DFT (LDA) gives a Cl dopant on a N site (Cl$_{N}$) (next to 2 Hf and 4 Zr) in ordered Hf$_{0.25}$Zr$_{0.75}$N (space group Imm2) (6.25% Cl) an average DOS within approximately ±0.4 eV of the Fermi level of 0.287 states/eV per atom.